First-principles data

hybrid DFT (HSE06) gives NaCdZn2F8 [I-4] a sizes of the largest moments within atomic spheres (Zn) of 0.18 μB and a sizes of the largest moments within atomic spheres (F) of 0.16 μB.
hybrid DFT (HSE06) predicts that triclinic Mn3F10 [P-1, No. 2] has a sizes of the largest moments within atomic spheres (Mn) of 3.28 μB.
hybrid DFT (HSE06) gives Ba6RhS2I3 [C2/m] a sizes of the largest moments within atomic spheres (Rh) of 0.15 μB.
hybrid DFT (HSE06) predicts that tetragonal Fr3WF8 [I-42m, No. 121] has a sizes of the largest moments within atomic spheres (W) of 0.51 μB.